Calculated properties

When the reaction Ru(PhEt)(chd)* + O* → Ru(cyclo[CH2CHCHCHCHCH])(PhEt)* + OH* on Ru(10-15) (PhEt: ethylbenzene, chd: 1,3-cyclohexadiene) is calculated with harmonic transition-state theory on rev-vdW-DF2 (remark: this method missed its lab check on barriers; the barrier may be far too high, as the path may not begin at the reactant's lowest pose), the base-10 logarithm of the per-site reverse rate constant in s⁻¹ at 300 °C and unit coverages is 0.1.

When the reaction SiClI* → SiI* + Cl* on Si-terminated hexagonal MoSi2(10-11) is calculated with harmonic transition-state theory on r2SCAN+rVV10//rev-vdW-DF2 (remark: the same calculation in rev-vdW-DF2 missed its lab check on barriers), the base-10 logarithm of the per-site reverse rate constant in s⁻¹ at 300 °C and unit coverages is 4.8.

When dissociation of adsorbed N2H4 into 2 adsorbed NH2 on Mo(110) at a Cl precoverage of 8.9 nm⁻² (1.12 nm² of surface per periodic cell) is calculated with harmonic transition-state theory on RPBE//rev-vdW-DF2 (remark: the layer rearranges into a higher form than its reference, and a lower one may exist), the base-10 logarithm of the per-site reverse rate constant in s⁻¹ at 300 °C and unit coverages is -8.1.